According to r2SCAN, the Au$_{Ga}$ defect in AlGa$_{3}$P$_{4}$ (space group P$\bar{4}$3m) (chemically ordered alloy) (remark: this charge state isn't settled) has a distance from the Au atom to its nearest neighbour, P (charge +1) of 2.43 Å, a displacement of the Au atom from the lattice site (charge +1) of 0.01 Å, a distance from the Au atom to its nearest neighbour, P (charge 0) of 2.39 Å and a displacement of the Au atom from the lattice site (charge 0) of 0.15 Å.